Computed values

Q: What does r2SCAN meta-GGA give for magnesium impurity at the CSL Σ3 (111)[1-10] symmetric tilt boundary in face-centred cubic aluminum (solute on a boundary-plane Al site, areal density one per 0.83 nm²) (remark: this method missed its lab check)?
A: The ΔE_seg (bulk Al substitutional reference, negative = exothermic segregation) is 0.01 eV.